At the rev-vdW-DF2 level, N2 adsorbed on Rh(211) shows a shortest bond from adsorbate N to surface Rh of 1.94 Å and a N-N bond length within the adsorbate of 1.12 Å.